Calculated properties

When gaseous GaMe3(PH3) (name: trimethyl(phosphine)gallium) is calculated with PBE0-D3(BJ)//ωB97X-D3(BJ) (remark: not checked against measurements; the ion is at best metastable; a dipole-bound anion wouldn't show in this basis), the electron affinity (adiabatic) is -0.11 eV. We ran ωB97M-V/SMD//B3LYP-D4 on the aqueous-phase reaction of HF with SiHF₂-SiH₃ (Si cluster model) that breaks the Si-Si bond (microsolvated by 3 extra waters, 1 mol/L etchant, associative route) (remark: this method missed its lab check) and found that its gas-phase electronic term ΔE‡_gas of the Gibbs energy of activation at 25 °C is 71.7 kJ mol⁻¹, its implicit solvation term in ΔG‡ (25 °C) is -37.4 kJ mol⁻¹, its contribution of the zero-point energy change to the free energy of activation at 25 °C is -0.4 kJ mol⁻¹, its thermal correction to ΔH‡ at 25 °C (ZPE not included) is 3.3 kJ mol⁻¹ and its entropic contribution (−TΔS‡) to the Gibbs free energy of activation at 25 °C is 39.1 kJ mol⁻¹. When Al(CH₃)₂(ads) → Al(CH₃)(ads) + CH₃(ads) on mixed-terminated (Al/Ir) IrAl(110) is calculated with optB88-vdW//rev-vdW-DF2 (remark: the same calculation in rev-vdW-DF2 missed its lab check), the activation energy from the adsorbed reactant is 0.28 eV. We ran optB88-vdW//rev-vdW-DF2 on AlCl* + * → Al* + Cl* on Mo(321), with * a surface site (remark: the same calculation in rev-vdW-DF2 missed its lab check) and found that its activation energy from the adsorbed reactant is 0.06 eV and its apparent activation energy relative to the gas-phase reactant is -3.42 eV. When the gas-phase reaction e + SO₃ → SO₂ + O⁺ + 2e is calculated with r²SCAN-D4//ωB97X-D3(BJ) (remark: not checked against measurements), the thermodynamic energy threshold E_thr at 0 K is 17.42 eV. We ran DD-RSH-CAM on the Ta(Si) defect in zinc blende GeSi and found that its Ta–Si nearest-neighbour bond length for charge +1 is 2.54 angstrom, its Ta off-site displacement, q = +1 is 2.19 angstrom, its Ta–Si nearest-neighbour bond length for charge 0 is 2.52 angstrom, its Ta off-site displacement, q = 0 is 2.25 angstrom, its Ta–Si nearest-neighbour bond length for charge -1 is 2.45 angstrom and its Ta off-site displacement, q = -1 is 2.29 angstrom. When an O atom (bonded to 1 In and 2 Ga; 2.64 Å from the defect) at interstitial H (charge -1; as H on metal; nearest metals Ga at 1.5 Å, In at 3.0 Å, Ga at 3.2 Å, Ga at 3.4 Å and Ga at 3.5 Å) in low-density a-InGaZnO₄ (ρ = 4.75 g/cm³) is calculated with DFT (r2SCAN) (remark: such values missed their lab check; a learned potential made the glass; usually not the lowest form at this charge), the C_Q(¹⁷O) is 5.38 MHz and the electric field gradient asymmetry parameter is 0.28. We ran DFT (r2SCAN) on the Hᵢ defect in AlAs (charge +1, Cs but nearly C3v symmetry, local vibrational mode: the 6th highest of 6, in a phonon gap) (remark: its lab check passed, but had no case like this) and found that its harmonic wavenumber is 242 1/cm.